* Si30B8O72 model of borosilicate glass with four B for every 15 Si, one NH3 molecule, at one cell's bottleneck, in a ring of 7 Si and 7 O atoms, centred 1.85 Å from the nearest atom of the undisturbed glass, closest contact H to O 2.01 Å: rev-vdW-DF2 on r2SCAN+rVV10 geometries (remark: not checked against measurements; the glass is a bond-switching model; a lower path may be missing) activation energy of permeability (peak of the lowest-barrier path across the glass, gas-phase reference) 0.64 eV, energy barrier for diffusion along the easiest path through the glass (highest point minus lowest-energy site) 1.64 eV
* N on O's site with added H near the interface of amorphous HfO2 on amorphous InGa3Zn2O8, 2.3 Å into the amorphous InGa3Zn2O8 from interface 1: hybrid DFT (HSE06) (remark: one site in one model; includes a wider rearrangement of the stack; not checked against measurements) energy released on binding a free H atom, with the defect in charge state +2 both before and after 3.58 eV, energy released on binding a free H atom, with the defect in charge state +1 both before and after 3.39 eV, energy released on binding a free H atom, with the defect in charge state 0 both before and after 4.73 eV, detachment energy of hydrogen as a free atom when the Fermi level lies at the conduction band edge of amorphous InGa3Zn2O8 4.40 eV
* amorphous In-Zn oxide (In:Zn = 5:1), O atom (bonded to 4 In at 2.06 to 2.45 Å), defect-free, quenched sample 3: r2SCAN with semicore states (remark: such values missed their lab check; a learned potential made the glass) C_Q (e²qQ/h) of ¹⁷O 2.30 MHz
* chromium interstitial in amorphous Si3N4, charge 0 e, most stable site in each amorphous cell, cell-averaged: DD-PBE0 on r2SCAN geometries (remark: not checked against measurements; a learned potential made the glass; the guest binds to a flaw of the glass in some cells; the glass settled further in some cells) insertion energy relative to an isolated Cr atom -2.79 eV